{"formula": "rearranged form of amorphous InGaZnO4 with OH, then modified (OH replaced by Br: 3.4 per nm²)", "case": "recoil ejection of Zn from the surface, kick along the outward normal to the Zn atom, which has 3 Zn-O and 1 Zn-Br bonds to the surface and lies 1.80 Å below the highest atom, 1.16 nm² cell at 0 K", "xc": "HSE06 on r2SCAN geometries", "remark": "not checked against measurements; a learned potential made the glass", "frozen-atom removal energy (to take neutral Zn far away with every atom frozen) [eV]": 7.52}
{"formula": "amorphous indium zinc oxide with an atomic In:Zn ratio of 1:3", "case": "O atom (bonded to 3 In and 1 Zn; to 3 In without the defect; 3.08 Å from the defect) at an O vacancy holding two H (charge +2; as one H on metal and a hydroxyl; the missing O was bonded to 3 In and 1 Zn; nearest metals Zn at 1.7 Å, In at 2.0 Å, In at 2.6 Å, In at 3.0 Å and In at 3.6 Å)", "xc": "HSE06 on r2SCAN geometries", "remark": "such values missed their lab check; a learned potential made the glass", "quadrupole coupling C_Q of ¹⁷O [MHz]": 3.56}
{"formula": "CH3CH2C adsorbed on Al/Cu-terminated θ-CuAl2(101)", "xc": "rev-vdW-DF2", "net Bader charge on the adsorbate [e]": -1.53, "work function change on adsorption (one adsorbate per 1.41 nm²) [eV]": -0.14, "highest harmonic wavenumber of the adsorbate [cm-1]": 3003}
{"formula": "zinc-blende SiGe", "sg": "F-43m", "case": "C on Si's site next to a vacancy of Ge, an ordered alloy, net spin 0 μB at charge 0 and 1 μB at charge -1", "xc": "HISS", "remark": "the same atoms are lower as another defect; the spin is unsure; may be a broken-symmetry spin state", "mass-weighted displacement ΔQ between the charge states (0/-1) [amu^½ Å]": 5.54, "largest displacement of an atom between the charge states (0/-1) [Å]": 0.51}
{"formula": "O-decorated Σ3(111)/[1-10] coherent twin GB in fcc-Ir", "case": "taking the place of iridium atoms, 1.3 solute atoms per square nanometre", "xc": "LAK + Landauer transport", "remark": "the same calculation in r2SCAN missed its lab check on pure metals' clean boundaries; may not be converged", "specific resistance added to the clean boundary's [fΩ m²]": 0.126, "specific resistance [fΩ m²]": 0.226, "mean electron reflection probability [%]": 29.6, "Landauer conductance per area [×10¹⁵ S/m²]": 1.310}
{"formula": "cluster of 5 Mg atoms on the bare ZrN(100) surface", "case": "unreacted adsorbed state", "xc": "PBEsol", "remark": "the same calculation in r2SCAN+rVV10 missed its lab check; a larger cell may hold a lower, longer shape", "energy of the heaped or upright form less the flat-lying form [eV]": 0.76}
{"formula": "2H-MoS2", "case": "selenium substitutional on sulfur adjacent to a rhenium substitutional on molybdenum, 2H, expt. lattice, -1 charge state", "xc": "r2SCAN", "remark": "such values missed their lab check, which had only other elements", "initial-state S 2p binding-energy shift from the perfect crystal (one atom 2.4 Å from the defect's centre) [eV]": -0.35, "initial-state S 2p binding-energy shift from the perfect crystal (one atom 2.5 Å from the defect's centre, the lower in value of 2 sorts there) [eV]": -0.36, "initial-state S 2p binding-energy shift from the perfect crystal (one atom 2.5 Å from the defect's centre, the higher in value of 2 sorts there) [eV]": -0.21, "initial-state Mo 3d binding-energy shift from the perfect crystal (one atom 2.6 Å from the defect's centre) [eV]": -0.30, "initial-state Mo 3d binding-energy shift from the perfect crystal (one atom 2.8 Å from the defect's centre) [eV]": -0.68, "initial-state S 2p binding-energy shift from the perfect crystal (one atom 3.3 Å from the defect's centre, the lower in value of 2 sorts there) [eV]": -0.39}
{"formula": "zircon (ZrSiO4)", "case": "nitrogen substitutional on oxygen adjacent to an aluminum substitutional on silicon, charge +3, spin 1/2, about C1 symmetry, nucleus: O with 1 N at 1.16 Å and 2 Zr at 2.44 to 2.65 Å, 1.16 Å from the atom with the most spin", "xc": "HSE06", "isotropic ¹⁷O hyperfine coupling a [MHz]": -12.2, "axial ¹⁷O hyperfine coupling b (A∥ = a + 2b) [MHz]": -46.5, "quadrupole coupling eQVzz/h of ¹⁷O [MHz]": 7.71, "field-gradient asymmetry η": 0.05, "net spin on the atom (in its Voronoi cell) [electrons]": 0.230, "net s spin on the atom (in its PAW sphere) [electrons]": 0.002}